Simulation summary

CaPtP (I41md)
functional: r²SCAN
unscreened plasma energy of the conduction electrons: 4.12 eV
minimum Drude plasma frequency over polarization directions: 3.79 eV
position of the lowest plasmon resonance: 14.76 eV
total solar absorptance of an opaque surface: 50 %
T<sub>vis</sub> of a 10 nm film: 31 %
hyperbolic bandwidth: 0.00 eV

Zr<sub>4</sub>HfN<sub>6</sub> (Cmcm)
functional: r²SCAN
unscreened plasma energy of the conduction electrons: 3.38 eV
minimum Drude plasma frequency over polarization directions: 2.02 eV
position of the lowest plasmon resonance: 14.93 eV
total solar absorptance of an opaque surface: 58 %
T<sub>vis</sub> of a 10 nm film: 74 %
hyperbolic bandwidth: 0.17 eV

Rh4Zn3As (P4/mmm)
functional: r²SCAN
unscreened plasma energy of the conduction electrons: 4.16 eV
minimum Drude plasma frequency over polarization directions: 3.95 eV
position of the lowest plasmon resonance: 19.28 eV
total solar absorptance of an opaque surface: 45 %
T<sub>vis</sub> of a 10 nm film: 21 %
hyperbolic bandwidth: 0.00 eV

Rh5Zn6 (Immm)
functional: r²SCAN
unscreened plasma energy of the conduction electrons: 5.03 eV
minimum Drude plasma frequency over polarization directions: 4.39 eV
position of the lowest plasmon resonance: 12.92 eV
quasi-static Q<sub>LSPR</sub> (−ε<sub>1</sub>/ε<sub>2</sub>) at 633 nm: 0.35
total solar absorptance of an opaque surface: 36 %
T<sub>vis</sub> of a 10 nm film: 29 %

MgY<sub>2</sub>La<sub>2</sub> (C2/m)
functional: r²SCAN
unscreened plasma energy of the conduction electrons: 2.91 eV
minimum Drude plasma frequency over polarization directions: 2.55 eV
position of the lowest plasmon resonance: 11.29 eV
quasi-static Q<sub>LSPR</sub> (−ε<sub>1</sub>/ε<sub>2</sub>) at 633 nm: 0.50
total solar absorptance of an opaque surface: 34 %
T<sub>vis</sub> of a 10 nm film: 25 %

Pt<sub>5</sub>Rh<sub>3</sub> (P4/mmm)
functional: r²SCAN
unscreened plasma energy of the conduction electrons: 6.46 eV
minimum Drude plasma frequency over polarization directions: 5.43 eV
quasi-static Q<sub>LSPR</sub> (−ε<sub>1</sub>/ε<sub>2</sub>) at 633 nm: 0.98
total solar absorptance of an opaque surface: 19 %
T<sub>vis</sub> of a 10 nm film: 14 %
hyperbolic bandwidth: 0.00 eV

Ni<sub>5</sub>HfP<sub>4</sub> (Immm)
functional: r²SCAN
unscreened plasma energy of the conduction electrons: 3.93 eV
minimum Drude plasma frequency over polarization directions: 2.80 eV
position of the lowest plasmon resonance: 20.07 eV
total solar absorptance of an opaque surface: 45 %
T<sub>vis</sub> of a 10 nm film: 28 %
hyperbolic bandwidth: 0.00 eV

ZnAu<sub>4</sub>MgSc<sub>2</sub> (R-3m)
functional: r²SCAN
unscreened plasma energy of the conduction electrons: 6.02 eV
position of the lowest plasmon resonance: 11.73 eV
quasi-static Q<sub>LSPR</sub> (−ε<sub>1</sub>/ε<sub>2</sub>) at 633 nm: 1.4
total solar absorptance of an opaque surface: 28 %
T<sub>vis</sub> of a 10 nm film: 49 %
hyperbolic bandwidth: 0.00 eV